First-principles data

When the recoil ejection of WCl from the surface of initially clean W(110) surface with Cl at a coverage of 10.6 × 10¹⁴ cm⁻² (WCl group with 10 W–W bonds to the solid and its W at 2.38 Å below the outermost atom, launched as a whole with 10.86 eV along the outward normal, 0.85 nm² surface cell, T = 0 K, single trajectory) is calculated with r2SCAN molecular dynamics, the instantaneous restoring force experienced by the WCl moiety at time 16.95 fs is 2.84 eV/Å, the instantaneous restoring force experienced by the WCl moiety at time 35.48 fs is 3.49 eV/Å, the instantaneous restoring force experienced by the WCl moiety at time 55.93 fs is 4.32 eV/Å, the instantaneous restoring force experienced by the WCl moiety at time 77.99 fs is 3.50 eV/Å, the instantaneous restoring force experienced by the WCl moiety at time 106 fs is 2.46 eV/Å and the instantaneous restoring force experienced by the WCl moiety at time 141.72 fs is 1.51 eV/Å.